Calculated properties

HSE06 ΔSCF on r²SCAN+rVV10 geometries gives a surface Hf atom (bonded to 5 O, and to F of the adsorbate; 1.2 Å below the adsorbate-free surface's top heavy atom) beside reacted XeF2 (split into Xe (with no bond to the surface) and 2 × F (on Hf)) on hydroxylated monoclinic HfO2(001), with 7.6 bridging OH per nm² (coverage 0.95 per nm²) (remark: its lab check passed, but had no case like this; other products may be lower; less sure for a transition metal in a compound) a Hf 4f7/2 binding energy shift relative to the substrate peak of 0.50 eV.